Calculated properties

| formula | system | theory | remark | energy of reaction of ½Cl₂ with the oxygen vacancy of charge 0 to give a filled site of charge +1 (Fermi level at the bottom of the conduction band, negative if energetically favourable) [eV] | energy of reaction of ½Cl₂ with the oxygen vacancy of charge +2 to give a filled site of charge +1 (Fermi level at the bottom of the conduction band, negative if energetically favourable) [eV] |
|---|---|---|---|---|---|
| Cl on O's site in amorphous InGaZnO4 of low density (4.75 g/cm³) | at an O site originally bonded to Ga at 1.88 Å, Zn at 2.01 Å, In at 2.26 Å, In at 2.45 Å | HISS | a learned potential made the glass; not checked against measurements; one site in one model | -2.13 | -2.91 |